When CoNi3Ag4 (R3m) is calculated with EAM (force field) (remark: without LO-TO splitting), the highest Γ-point phonon frequency is 259 cm-1. We ran PBEsol on Ti2WPt3 (P3m1) (at 12 GPa) (remark: doubtful: the average over energy may be far from the value at the Fermi level itself, and can even change the other way) and found that its N(E) within ~0.2 eV of E_F is 1.072 states/eV per atom.